Compound, Space group, Case, Functional, CBM effective mass [m_0]
orthorhombic HgZnMgTe3, No. 44, under biaxial strain of -1% in the (001) plane, SCAN, 0.08